First-principles data

When Ge₅Te₆ in R-3m is calculated with optB86b-vdW, the formation enthalpy is -0.08 eV atom⁻¹.
We ran r2SCAN+rVV10 on KMo3Te3 in P63/m and found that its formation enthalpy is -0.57 eV atom⁻¹.
We ran r2SCAN+rVV10 on InTe2Se in P21/m and found that its formation enthalpy is -0.29 eV atom⁻¹.
When Bi₂W₃O₁₆Te₂ in C2/c is calculated with r2SCAN, the formation enthalpy is -1.82 eV atom⁻¹.